With r2SCAN+rVV10, we obtain for Ca2GaBr (P21/m) a solar absorptance at zero transmittance of 59 %, a daylight transmittance of a 10 nm film of 39 %, an energy width ΔE of the hyperbolic window of 0.00 eV and a mean imaginary part of the interband dielectric function from 800 to 2500 nm of 12.
Calculations on C2H10F10N2Np2 (C2/c) with r2SCAN+rVV10 yield a μ_Np of 2.60 μ_B.
Calculations on Sr2RuGa2 (C2/m) with r2SCAN yield a Sr 4d partial density of states at the Fermi level per eV per Sr atom of 0.47, a Ru 4d partial density of states at the Fermi level per eV per Ru atom of 0.98, a Ga 4s partial density of states at the Fermi level per eV per Ga atom of 0.045 and a Ga 4p partial density of states at the Fermi level per eV per Ga atom of 0.58.
With r2SCAN+rVV10, we obtain for C2H4N6O (Pnn2) an electron effective mass mn* (density of states) of 9.6 m_e, an effective density of states at the conduction band edge at 300 K of 7.4e+20 cm⁻³, an energy separation between the two lowest conduction bands of 0.00 eV, a mh of 3.0 m_e, a hole density-of-states effective mass of 2.9 m_e and an effective valence band density of states (300 K) of 1.3e+20 cm⁻³.
Calculations on C12H20CuN10O6 (P-1) with r2SCAN+rVV10 shifted to the HSE06 gap yield a lowest photon energy with direct absorption coefficient α_dir ≥ 1 μm⁻¹ of 4.27 eV, a calculated absorption threshold measured from the band-gap energy of 0.02 eV, a lowest photon energy with direct absorption coefficient α_dir ≥ 10 μm⁻¹ of 5.80 eV, a direct absorption coefficient at 589 nm of 0.00 per μm and an ideal PCE at 0.5 μm absorber thickness (direct transitions only) of 0.0 %.
With r2SCAN + SOC, we obtain for Fe3Co (P-1) a magnetocrystalline anisotropy energy per unit volume of 0.18 MJ/m³, an E_MAE of 0.013 meV per magnetic atom, an anisotropy field of 0.18 T, a κ (magnetic hardness) of 0.19, a theoretical maximum energy product of 338 kJ/m³ and a spin part of the magnetisation of 2.50 T. As measured, Fe3Co (phase not stated) has a saturation magnetisation of 2.504 T (298 K).
With r2SCAN, we obtain for Mg2Rh5BeB2 (P4/mbm) an average QTAIM charge of Mg of 1.63 e, an average QTAIM charge of Rh of -0.92 e, an average QTAIM charge of Be of 1.41 e and an average QTAIM charge of B of -0.03 e.
With r2SCAN+rVV10 shifted to the HSE06 gap, we obtain for empressite (AgTe) a calculated absorption threshold measured from the band-gap energy of 0.11 eV, a lowest photon energy with direct absorption coefficient α_dir ≥ 10 μm⁻¹ of 1.34 eV, a direct absorption coefficient at 589 nm of 67 per μm and an ideal PCE at 0.5 μm absorber thickness (direct transitions only) of 25.3 %.
With r2SCAN+rVV10, we obtain for C15H13ClN4O2 (P-1) an effective mass of electrons of 7.30 m_e.
With r2SCAN, we obtain for Na2Mn2GeS6 (C2/m) a heat of formation of -0.91 eV per atom.
Calculations on Cs2ZrI4Br2 (C2/m) with r2SCAN+rVV10 yield an effective mass of electrons of 2.00 m_e.
With r2SCAN+rVV10, we obtain for YPTeSe3 (P-1) a mean atomic volume of 27.6 Å3/atom.